Computed values

V_O near the SiO2/relaxed Si0.25Ge0.75(001) interface, 1.4 Å into the amorphous SiO2 from interface 1, total charge 0, reaction: Si-Si + H2 → Si-H + H-Si by RPBE (remark: one path at one site in one model; the reactants have a lower arrangement; not checked against measurements) -> energy of the initial state relative to the neutral site alone and H2 in the gas 0.26 eV